First-principles data

(Ca,Po)Ox-inserted amorphous SiO2/HfO2 (inserted cations: 50% Ca, 50% Po) was studied in r²SCAN (remark: a learned potential made the glass), where its added thickness equals 2.60 Å and its energy per cation from its crystalline oxide equals -0.422 eV.